Computed values

InB₃N₃P (R3m) by HSE12s → calculated bandgap 1.1 eV
AlB₂N₃ (Cmc2₁), at 4 GPa by MN12-SX → calculated bandgap 5.9 eV
ZrTiSnS₆ (Cm) by HSE06+D3(BJ) → calculated bandgap 1.1 eV
Ta₆C₅ (C2/m) by DFT (PBEsol) → calculated bandgap 0.0 eV
CdZnSi2Sb3P (P1) by HSE06 hybrid DFT → calculated bandgap 1.2 eV
Sc4PAs3 (Cmmm), +3% uniaxial strain along [010], other dimensions held by HSE06 hybrid DFT → calculated bandgap 0.0 eV
MgHg3SeTe3 (Cm) by AM05 → calculated bandgap 0.0 eV
CsNaTe (P-6m2) by HSE06 hybrid DFT → calculated bandgap 2.4 eV
BeHgS₂ (Pmn2₁) by DFT (PBEsol) → calculated bandgap 1.0 eV
Cd₅MgS₄Se₂ (P-3m1) by HISS → calculated bandgap 1.1 eV
LaH₂I (R-3m), +1.5% shear strain between [11-20] and [1-100] by HISS → calculated bandgap 3.4 eV
InAl3P2As2 (R3m), at 6 GPa by r2SCAN meta-GGA → calculated bandgap 1.5 eV
CdCl₃ (C2) by DD-PBE0 → calculated bandgap 5.8 eV
Cs₂RbAsF₆ (Fm-3m) by DD-RSH-CAM → calculated bandgap 8.4 eV
MgS (P6₃/mmc), on the lattice of MgSe by DFT-LDA → calculated bandgap 2.6 eV
V₂Pt₃Zn (P4/mmm), -0.75% uniaxial strain along [001] by HSE06 hybrid DFT → calculated bandgap 0.0 eV
Cs3TaS2Se2 (Fmm2) by MN12-SX → calculated bandgap 3.1 eV
In₂Ga₂AlSb₅ (R3m) by DFT-LDA → calculated bandgap 0.0 eV
BaPtGa₃ (I4mm) by AM05 → calculated bandgap 0.0 eV
BaCaS2 (R-3m), on the lattice of SrCaS2 by r2SCAN+SOC → calculated bandgap 2.2 eV
TaWMo₂P₄ (Amm2) by HSE06 hybrid DFT → calculated bandgap 0.0 eV
ordered Sc₀.₅Al₀.₅N (C2/m) by HSE06 hybrid DFT → calculated bandgap 1.9 eV
Sc2InAlN4 (Cmmm), -2% biaxial strain in the (100) plane by DFT-LDA → calculated bandgap 0.6 eV
NaAlP₂Se₆ (C2) by HSE06+D3 → calculated bandgap 2.9 eV